Computed values

The N–C complex ($\mathrm{N_{C}}$–$\mathrm{C_{Si}}$) in 3C-carborundum (space group F$\bar{4}$3m, no. 216) (3C polytype, charge 0, spin 1/2, about C3v symmetry, nucleus: C with 1 C at 1.56 Å and 3 Si at 1.91 to 1.94 Å, 1.56 Å from the atom with the most spin, mean of 3 alike) was studied in HSE, where its A$_{iso}$(¹³C) equals -14.8 MHz, its dipolar ¹³C hyperfine coupling constant T (A∥ = a$_{iso}$ + 2T) equals 0.94 MHz, its site spin magnetisation (Voronoi-cell integration) equals 0.010 electrons, its PAW-sphere s spin population of the atom equals -0.003 electrons and its local p-channel spin population (PAW-sphere projection) equals -0.009 electrons.